Within r2SCAN+D3(BJ), GeI4 (P-43m) (on the lattice of SnI4) is found to have a mean distance to the nearest neighbour of 2.517 Å and a mean distance from the Ge site to its 4 nearest neighbours of 2.517 Å.
Within DFT-PBEsol, K1 O6 Y1 Zr2 (P4/mmm, No. 123) (cell parameters taken from KLaZr2O6) is found to have a mean distance to the nearest neighbour of 2.209 Å and a mean distance from the Y site to its 12 nearest neighbours of 2.737 Å.
C1 In2 Te1 (R3m, No. 160) ((0001) plane strained biaxially by +2%, remaining dimensions unchanged) was studied in DFT-PBEsol, where its mean distance to the nearest neighbour equals 2.381 Å, its shortest distance from In to its first shell of neighbours equals 2.180 Å and its longest distance from In to its first shell of neighbours equals 2.348 Å.
Within DFT-PBEsol, O6 Si2 Sn1 (C2, No. 5) (+1.8% [001]/[010] shear strain) is found to have a mean distance to the nearest neighbour of 1.662 Å, a shortest distance from Si to its first shell of neighbours of 1.623 Å and a longest distance from Si to its first shell of neighbours of 1.639 Å.
scandium mononitride (ScN) (P6_3mc, No. 186) (cell parameters taken from InN) was studied in DFT-PBE, where its mean distance to the nearest neighbour equals 2.174 Å and its mean distance from the Sc site to its 4 nearest neighbours equals 2.187 Å.
Within DFT-PBE, ordered BaZr0.5Ti0.5O3 (P4/mmm, No. 123) (+1.5% [001]/[110] shear strain) is found to have a mean distance to the nearest neighbour of 2.204 Å, a shortest distance from O to its first shell of neighbours of 1.998 Å and a longest distance from O to its first shell of neighbours of 2.125 Å.
Within DFT-PBE, Bi1 Cu1 Se3 Sr1 (Cmcm, No. 63) (cell parameters taken from SrBiCuS3) is found to have a mean distance to the nearest neighbour of 2.639 Å and a mean distance from the Se site to its first shell of neighbours of 2.500 Å.
Ga1 O3 Sc1 (C2/m, No. 12) (cell parameters taken from InGaO3) was studied in DFT-PBEsol, where its mean distance to the nearest neighbour equals 1.978 Å and its mean distance from the Sc site to its 6 nearest neighbours equals 2.158 Å.